Calculated properties

Pd8Ge2As [Immm] by DFT-r2SCAN → colour CIELAB (L*) 81, colour CIELAB (a*) 1, colour CIELAB (b*) 5, colour CIELAB (C*) 5
HoFe2Ge2 [I4/mmm] by DFT-r2SCAN → colour CIELAB (L*) 74, colour CIELAB (a*) 3, colour CIELAB (b*) 6, colour CIELAB (C*) 7
tetragonal Sr2MgRh3Zn4 [P-4m2, #115] by DFT-r2SCAN → colour CIELAB (L*) 80, colour CIELAB (a*) 0.00, colour CIELAB (b*) 4, colour CIELAB (C*) 4
orthorhombic BaMg5In2 [Immm, #71] by DFT-r2SCAN → colour CIELAB (L*) 84, colour CIELAB (a*) -1, colour CIELAB (b*) -2, colour CIELAB (C*) 2
orthorhombic Sc6RuRh5 [Cmmm, #65] by DFT-r2SCAN → colour CIELAB (L*) 73, colour CIELAB (a*) 8, colour CIELAB (b*) 16, colour CIELAB (C*) 17
rhombohedral Dy2Cu12Ga5 [R-3m, #166] by DFT-r2SCAN → colour CIELAB (L*) 81, colour CIELAB (a*) 3, colour CIELAB (b*) 7, colour CIELAB (C*) 8
Mg2PtCu [I-4m2] by DFT-r2SCAN → colour CIELAB (L*) 80, colour CIELAB (a*) 6, colour CIELAB (b*) 9, colour CIELAB (C*) 11
rhombohedral BaCu3 [R-3m, #166] by DFT-r2SCAN → colour CIELAB (L*) 77, colour CIELAB (a*) 4, colour CIELAB (b*) -1, colour CIELAB (C*) 4
cubic MnIr2Zn [Fm-3m, #225] by DFT-r2SCAN → colour CIELAB (L*) 80, colour CIELAB (a*) 1, colour CIELAB (b*) 0.00, colour CIELAB (C*) 1
tetragonal ordered SrIn0.8Al0.2 [P4/mmm, #123] by DFT-r2SCAN → colour CIELAB (L*) 80, colour CIELAB (a*) 4, colour CIELAB (b*) -6, colour CIELAB (C*) 7
monoclinic Sr2Rh3Sb2 [C2/m, #12] by DFT-r2SCAN → colour CIELAB (L*) 74, colour CIELAB (a*) -3, colour CIELAB (b*) 6, colour CIELAB (C*) 7
monoclinic BaCa2Ag2 [P21/m, #11] by DFT-r2SCAN → colour CIELAB (L*) 82, colour CIELAB (a*) 0.00, colour CIELAB (b*) 10, colour CIELAB (C*) 10
tetragonal WPt8 [I4/mmm, #139] by DFT-r2SCAN → colour CIELAB (L*) 87, colour CIELAB (a*) 0.00, colour CIELAB (b*) -1, colour CIELAB (C*) 1
tetragonal Y3HfRu4 [P4/mmm, #123] by DFT-r2SCAN → colour CIELAB (L*) 72, colour CIELAB (a*) 2, colour CIELAB (b*) 8, colour CIELAB (C*) 9
tetragonal BaRh4B4 [P42/n, #86] by DFT-r2SCAN → colour CIELAB (L*) 75, colour CIELAB (a*) -1, colour CIELAB (b*) 2, colour CIELAB (C*) 3
rhombohedral CuSbSe2 [R3m, #160] by r2SCAN+rVV10 → colour CIELAB (L*) 73, colour CIELAB (a*) 3, colour CIELAB (b*) 4, colour CIELAB (C*) 5
orthorhombic Zr4AgN2 [Cmcm, #63] by DFT-r2SCAN → colour CIELAB (L*) 76, colour CIELAB (a*) -2, colour CIELAB (b*) 6, colour CIELAB (C*) 6
tetragonal MnFe3 [I4/mmm, #139] by DFT-r2SCAN → colour CIELAB (L*) 84, colour CIELAB (a*) 0.00, colour CIELAB (b*) 4, colour CIELAB (C*) 4
Ca2Pd3Ge2 [Pmma] by DFT-r2SCAN → colour CIELAB (L*) 80, colour CIELAB (a*) 2, colour CIELAB (b*) 11, colour CIELAB (C*) 12
tetragonal CoPt5Cu4 [P4/mmm, #123] by DFT-r2SCAN → colour CIELAB (L*) 84, colour CIELAB (a*) 1, colour CIELAB (b*) 7, colour CIELAB (C*) 7
Mg4NiPt3 [I4/mmm] by DFT-r2SCAN → colour CIELAB (L*) 85, colour CIELAB (a*) 0.00, colour CIELAB (b*) 4, colour CIELAB (C*) 4
tetragonal Hf2Ru3In [P4/mmm, #123] by DFT-r2SCAN → colour CIELAB (L*) 74, colour CIELAB (a*) -2, colour CIELAB (b*) -1, colour CIELAB (C*) 2
Sc2Pd2Ge [C2/c] by DFT-r2SCAN → colour CIELAB (L*) 76, colour CIELAB (a*) 3, colour CIELAB (b*) 7, colour CIELAB (C*) 7
tetragonal Mg2Ga9Sn [P4/mmm, #123] by DFT-r2SCAN → colour CIELAB (L*) 96, colour CIELAB (a*) 0.00, colour CIELAB (b*) 0.00, colour CIELAB (C*) 0.00
rhombohedral CaNi6Al12 [R-3m, #166] by DFT-r2SCAN → colour CIELAB (L*) 82, colour CIELAB (a*) -1, colour CIELAB (b*) 3, colour CIELAB (C*) 3
tetragonal SrPt2Zn2 [I4/mmm, #139] by DFT-r2SCAN → colour CIELAB (L*) 83, colour CIELAB (a*) -2, colour CIELAB (b*) 3, colour CIELAB (C*) 3
tetragonal Mg5Pd4Al [P4/mmm, #123] by DFT-r2SCAN → colour CIELAB (L*) 87, colour CIELAB (a*) 1, colour CIELAB (b*) 4, colour CIELAB (C*) 4
SnSbSe4 [C2/m] by r2SCAN+rVV10 → colour CIELAB (L*) 62, colour CIELAB (a*) 1, colour CIELAB (b*) -5, colour CIELAB (C*) 5
orthorhombic PdPt5Sb2 [Pbam, #55] by DFT-r2SCAN → colour CIELAB (L*) 82, colour CIELAB (a*) -2, colour CIELAB (b*) 1, colour CIELAB (C*) 2
orthorhombic Ta2Ru5Rh [Pbam, #55] by DFT-r2SCAN → colour CIELAB (L*) 79, colour CIELAB (a*) 5, colour CIELAB (b*) -8, colour CIELAB (C*) 10
orthorhombic BaZn5 [Cmcm, #63] by DFT-r2SCAN → colour CIELAB (L*) 82, colour CIELAB (a*) -2, colour CIELAB (b*) 0.00, colour CIELAB (C*) 2
orthorhombic MgGa2Al [Pnma, #62] by DFT-r2SCAN → colour CIELAB (L*) 91, colour CIELAB (a*) -1, colour CIELAB (b*) -2, colour CIELAB (C*) 2